rev-vdW-DF2//r2SCAN+rVV10 predicts that SiMe3(OEt) adsorbed on amorphous SiO2 with 4.1 OH per nm² (molecularly adsorbed at 0.69 per nm²) (remark: the same calculation in r2SCAN+rVV10 missed its lab check; one small patch, and a learned potential made the glass; the surface is metastable, as it has a lower form) has an adsorbate binding energy E_b (more negative = stronger binding) of -0.97 eV.
RPA@PBEsol//r2SCAN+rVV10 predicts that H2O adsorbed on bare rutile-phase TiO2(110) (molecularly adsorbed at 0.87 per nm²) (remark: depends on the slab's thickness) has an adsorbate binding energy E_b (more negative = stronger binding) of -0.94 eV.
r2SCAN+rVV10//rev-vdW-DF2 predicts that adsorbed AlHCl2 on Cu(111) (remark: the same calculation in rev-vdW-DF2 missed its lab check) has an adsorption energy ΔE_ads (exothermic negative) of -1.88 eV and an energy of formation from Al(s), HCl(g) and H2(g) of -3.55 eV.
RPA+rSE@PBEsol//r2SCAN+rVV10 gives a substrate-free MoS2 monolayer with sulfur vacancies on 1/16 of its top-face S sites and adsorbed SiCl4 (molecularly adsorbed at 0.72 per nm²) (remark: not checked against measurements) an adsorbate binding energy E_b (more negative = stronger binding) of -0.41 eV.